First-principles data

0.5 ML O(3-fold hollow)/Mo(110)-(2×1), surface O atom (bonded to 3 Mo, and to Hf of the adsorbate; 0.3 Å above the adsorbate-free surface's top heavy atom) beside reacted Hf(MeCp)2Me(OMe) (split into C13H17HfO (on Mo and O) and CH3 (on Mo)), at a coverage of 0.55/nm²; r2SCAN+rVV10 (remark: other products may be lower); shortest O–Mo bond 2.17 Å; max. O-Mo bond distance 2.22 Å; d(O–Hf_ads) 2.10 Å